Calculated properties

unsupported 10-cation-layer slab model of the (01-12) surface of α-Ga2O3 (corundum, R-3c), indices defined for lattice constants 5.0, 5.0, 13.4 Å, nothing adsorbed by r2SCAN+rVV10 (remark: not checked against measurements) => diagonal component of the surface stress tensor along the 4.99 Å cell edge (tension positive) -0.39 N/m, surface stress τ transverse to the 4.99 Å unit-cell edge (τ > 0 tensile) 1.33 N/m, magnitude of the surface shear stress along the 4.99 Å cell edge 0.00 N/m
hydroxylated (001) face of monoclinic-phase HfO2 bearing 7.6 bridging OH groups per square nanometer, O atom (in C6H17HfN2O; bonded to H and Hf, and to Hf of the surface) of the adsorbed product of the step O-Hf(NEtMe)3* + H2O → O-Hf(NEtMe)2(OH)* + HNEtMe (earlier: Hf(NEtMe)4 binds at O-H and loses NEtMe as HNEtMe), adsorbate coverage of 0.95 per nm² by r2SCAN ΔSCF on r2SCAN+rVV10 geometries (remark: its lab check passed, but had no case like this; the product may have lower forms) => E_B(O 1s) (adsorbate-free surface E_vac = 0, calibrated to one experimental line) 536.93 eV, E_B(O 1s) − E_B(substrate O 1s) 1.63 eV, initial-state contribution to the substrate-referenced oxygen 1s binding-energy shift 0.56 eV, O 1s XPS shift due to final-state effects, measured from the substrate's own peak 1.07 eV